DFT results

CdNiSnO4 [Imma] by r²SCAN -> mass per unit volume 6.69 g/cc, decomposition energy (negative if stable) 0 meV per atom, cohesive energy per atom 4.39 eV atom⁻¹